## BaTiO3 in C2/m, (100) surface, 12.9 Å film
DFT (PBEsol) results
ionisation energy: 5.1 eV

## InGaSTe in R3m, two-dimensional crystal, layer number N = 1
r2SCAN+D3(BJ) results
remark: doubtful
ionisation energy: 6.3 eV

## lithium zinc nitride Li4ZnN2 in R-3m, (11-20) slab, film thickness 9.0 Å
HSEsol results
ionisation energy: 4.5 eV

## lutetium silver telluride LuAgTe2 in P-42_1m, (100) slab, film thickness 10.3 Å
hybrid DFT (HSE06) results
ionisation energy: 5.8 eV

## magnesium carbodiimide (MgCN2) in R-3m, (11-20) slab, film thickness 8.2 Å
DFT (LDA) results
ionisation energy: 5.6 eV

## gallium titanium oxide Ga2Ti2O7 in P2_1/c, (010) slab, film thickness 4.9 Å
WC results
ionisation energy: 6.8 eV

## Cs2MoOBr5 in I4mm, (100) slab, film thickness 7.5 Å
r2SCAN+D3(BJ) results
ionisation energy: 6.0 eV

## rubidium barium tantalum oxide RbBa2TaO5 in Immm, (100) slab, film thickness 8.1 Å
HSE03 results
ionisation energy: 4.1 eV

## WMo4S4Se6, two-dimensional crystal
hybrid DFT (HSE06) results
remark: doubtful
ionisation energy: 6.1 eV

## potassium chromite (KCrO2) in P6_3/mmc, (11-20) slab, film thickness 6.1 Å
DFT (PBEsol) results
remark: not the ground state
ionisation energy: 1.6 eV

## aluminium trichloride (AlCl3) in R-3, two-dimensional crystal, 3 ML
r2SCAN+D3(BJ) results
ionisation energy: 8.3 eV

## Ca3SeC3 in P-6m2, (11-20) slab, film thickness 6.1 Å
sX-LDA results
ionisation energy: 3.4 eV

## Sb6SeTe8 in C2/m, two-dimensional crystal, 2 ML
rVV10 results
ionisation energy: 5.0 eV

## orthorhombic perovskite NaCoF3, (100) slab, film thickness 5.6 Å
DFT (r2SCAN) results
remark: not the ground state
ionisation energy: 5.1 eV

## RbHgF2Br in P2_1/m, (110) slab, film thickness 7.8 Å
hybrid DFT (HSE06) results
ionisation energy: 7.6 eV

## Y2CN2O2 in P-3m1, (11-20) slab, film thickness 7.4 Å
HSE12 results
ionisation energy: 5.6 eV